{"formula": "monoclinic Sc2HfTiN4", "sg": "P2/m", "xc": "r2SCAN", "L*": 57, "a* (CIELAB colour)": 38, "yellowness (b*)": 17, "C*ab": 42}
{"formula": "rhombohedral RbNa2SbBr6", "sg": "R3", "xc": "r2SCAN shifted to the HSE06 gap + spin-orbit coupling", "absorption threshold for vertical transitions at α = 1 μm⁻¹ [eV]": 3.66, "computed absorption onset energy minus bandgap [eV]": 0.02, "absorption threshold for vertical transitions at α = 10 μm⁻¹ [eV]": 3.66, "α_dir(589 nm) [per μm]": 0.00, "ideal solar cell efficiency for a 0.5 μm thick absorber with direct absorption only [%]": 0.7}